Relaxed structures from a DFT study of hexafluorobutadiene adsorbed on bare Pd(111)

They can include metastable forms and reference structures, such as a clean host or a free molecule. Learned potentials proposed many of the starting structures, and made any amorphous part.

A slab (C4F6Pd64), relaxed in rev-vdW-DF2 with the first 32 atoms held:
74
Lattice="11.0752 0 0 -5.5376 9.5914 0 0 0 28.182" pbc="T T F"
Pd 0 1.599 5.033
Pd 2.769 1.599 5.033
Pd 5.539 1.599 5.033
Pd 8.308 1.599 5.033
Pd -1.384 3.997 5.033
Pd 1.384 3.997 5.033
Pd 4.154 3.997 5.033
Pd 6.923 3.997 5.033
Pd -2.769 6.395 5.033
Pd 0 6.395 5.033
Pd 2.769 6.395 5.033
Pd 5.539 6.395 5.033
Pd -4.154 8.793 5.033
Pd -1.384 8.793 5.033
Pd 1.384 8.793 5.033
Pd 4.154 8.793 5.033
Pd 1.384 0.799 7.293
Pd 4.154 0.799 7.293
Pd 6.923 0.799 7.293
Pd 9.692 0.799 7.293
Pd 0 3.198 7.293
Pd 2.769 3.198 7.293
Pd 5.539 3.198 7.293
Pd 8.308 3.198 7.293
Pd -1.384 5.595 7.293
Pd 1.384 5.595 7.293
Pd 4.154 5.595 7.293
Pd 6.923 5.595 7.293
Pd -2.769 7.994 7.293
Pd 0 7.994 7.293
Pd 2.769 7.994 7.293
Pd 5.539 7.994 7.293
Pd 8.294 0.003 9.533
Pd 11.069 0.004 9.523
Pd 1.385 2.397 9.524
Pd 4.156 2.399 9.534
Pd 6.92 2.405 9.535
Pd 0.001 4.797 9.549
Pd 2.773 4.801 9.53
Pd 5.543 4.801 9.535
Pd 4.149 7.195 9.537
Pd -2.764 9.589 9.547
Pd -1.391 2.421 9.56
Pd -2.763 4.811 9.582
Pd -4.142 7.187 9.562
Pd -1.382 7.193 9.558
Pd 1.362 7.182 9.583
Pd -0.014 9.584 9.569
Pd 0.004 1.6 11.793
Pd 2.773 1.614 11.793
Pd 5.55 1.609 11.803
Pd 8.308 1.606 11.802
Pd 1.425 3.992 11.778
Pd 4.17 4.006 11.797
Pd 6.929 4.013 11.807
Pd 2.776 6.4 11.815
Pd 5.542 6.402 11.813
Pd -4.188 8.815 11.779
Pd 1.395 8.797 11.813
Pd 4.146 8.797 11.8
Pd -1.364 3.99 11.906
Pd 0.008 6.366 11.921
Pd -2.758 6.451 11.915
Pd -1.385 8.816 11.903
C -1.04 4.469 13.839
C -0.775 5.967 13.803
C -1.997 6.846 13.804
C -1.733 8.344 13.834
F 0.045 3.807 14.341
F -2.821 9.007 14.329
F -2.105 4.071 14.587
F -0.673 8.745 14.59
F 0.185 6.311 14.739
F -2.957 6.504 14.739

A slab (C4F6Pd64), relaxed in vdW-DF2 with the first 32 atoms held:
74
Lattice="11.5682 0 0 -5.7841 10.0183 0 0 0 29.4364" pbc="T T F"
Pd 0 1.671 5.257
Pd 2.892 1.671 5.257
Pd 5.785 1.671 5.257
Pd 8.677 1.671 5.257
Pd -1.446 4.175 5.257
Pd 1.445 4.175 5.257
Pd 4.339 4.175 5.257
Pd 7.231 4.175 5.257
Pd -2.892 6.68 5.257
Pd 0 6.68 5.257
Pd 2.892 6.68 5.257
Pd 5.785 6.68 5.257
Pd -4.339 9.184 5.257
Pd -1.446 9.184 5.257
Pd 1.445 9.184 5.257
Pd 4.339 9.184 5.257
Pd 1.445 0.835 7.618
Pd 4.339 0.835 7.618
Pd 7.231 0.835 7.618
Pd 10.123 0.835 7.618
Pd 0 3.34 7.618
Pd 2.892 3.34 7.618
Pd 5.785 3.34 7.618
Pd 8.677 3.34 7.618
Pd -1.446 5.844 7.618
Pd 1.445 5.844 7.618
Pd 4.339 5.844 7.618
Pd 7.231 5.844 7.618
Pd -2.892 8.349 7.618
Pd 0 8.349 7.618
Pd 2.892 8.349 7.618
Pd 5.785 8.349 7.618
Pd 11.56 0.005 9.937
Pd 1.45 2.5 9.939
Pd 2.902 5.015 9.946
Pd 8.661 0.005 9.952
Pd -1.452 2.537 9.991
Pd 4.345 2.504 9.952
Pd 7.229 2.513 9.954
Pd -2.882 5.026 10.009
Pd 0.002 5.009 9.967
Pd 5.794 5.016 9.953
Pd -4.32 7.502 9.985
Pd -1.441 7.512 9.973
Pd 1.419 7.497 10.017
Pd 4.335 7.516 9.957
Pd -2.88 10.012 9.968
Pd -0.017 10.006 10.001
Pd 0.009 1.673 12.308
Pd 2.906 1.684 12.307
Pd 5.808 1.68 12.322
Pd 8.684 1.683 12.321
Pd 1.513 4.165 12.281
Pd 4.37 4.183 12.313
Pd 7.246 4.2 12.324
Pd 2.911 6.683 12.336
Pd 5.796 6.689 12.332
Pd -4.386 9.216 12.281
Pd 1.47 9.187 12.334
Pd 4.333 9.191 12.317
Pd -1.413 4.173 12.456
Pd 0.025 6.641 12.46
Pd -2.879 6.759 12.452
Pd -1.436 9.207 12.453
C -1.078 4.745 14.414
C -0.83 6.248 14.378
C -2.045 7.141 14.379
C -1.796 8.644 14.411
F 0.032 4.083 14.919
F -2.911 9.308 14.908
F -2.149 4.33 15.186
F -0.732 9.062 15.192
F 0.148 6.605 15.332
F -3.025 6.785 15.328
